First-principles data

Q: What does r2SCAN+rVV10 give for the VTaO₄(100) surface in I4̄m2 (7.7 Å film) (remark: doubtful: it includes the strain energy of another functional's geometry)?
A: The surface energy is 1.2 J m⁻².